Calculated properties

PdSe2 in P63/mmc by PBEsol (remark: doubtful: it includes the strain energy of another functional's geometry) => energy relative to the pyrite structure 227.9 meV/atom
ZnSe2 in P-3m1 by PET-MAD-S 1.6 (machine-learned potential) (remark: doubtful: it includes the strain energy of another functional's geometry) => energy relative to the pyrite structure 304.2 meV/atom
RhSe2 in P-3m1 by optB86b-vdW (remark: doubtful: it includes the strain energy of another functional's geometry) => energy relative to the pyrite structure 35.60 meV/atom